amorphous In-Ga-Zn-O (In:Ga:Zn = 2:1:1), In atom (bonded to 5 O at 2.08 to 2.25 Å), no defects, quench #6
functional: HSE06 on r2SCAN geometries
remark: such values missed their lab check, which had only other elements; a learned potential made the glass
quadrupole coupling C_Q of ¹¹⁵In: -177 MHz

Mo substituting for Si at the coincidence interface of tetragonal MoSi₂(110) with N-terminated TiN(111), Γ = 1/0.71 nm⁻² (antisite atoms), 4:9 surface-cell registry, azimuthal rotation 0.1°, TiN strained 0.9% and 0.6%
functional: RPBE
remark: the same calculation in r2SCAN missed its lab check; an idealized interface, with no sites tried inside the TiN; the fracture surfaces are metastable
Rice-Wang change in the work of separation per antisite atom (negative if embrittling) (antisite atom on the TiN fracture surface): -0.20 eV

T-phase (P42/nmc) ZrO₂ (101) film with 6 layers of metal ions and vacuum on both sides, indexed on a 3.6 × 3.6 × 5.2 Å cell, bare, doped with 1 Si for Zr per 45 Å² cell, dopants in the outermost cation layer
functional: PBEsol on r2SCAN+rVV10 geometries
remark: the same calculation in r2SCAN+rVV10 missed its lab check
segregation energy from the film's middle (negative if favorable): -0.087 eV per Si

sulfur on Mo sites in the tetragonal MoSi₂(110) / Ta-terminated WC-type TaN(0001) coincidence interface, one impurity atom per 0.71 nm², near-coincidence match of 4:9 surface cells, in-plane rotation 0.1°, misfit accommodated by straining TaN 2.8% and 2.5%
functional: GGA-PBEsol
remark: the same calculation in r2SCAN missed its lab check; an idealized interface, with no sites tried inside the TaN; the conductor would break within itself first
Rice-Wang change in the work of separation per solute atom (negative if embrittling) (solute on the MoSi2 fracture surface): -2.75 eV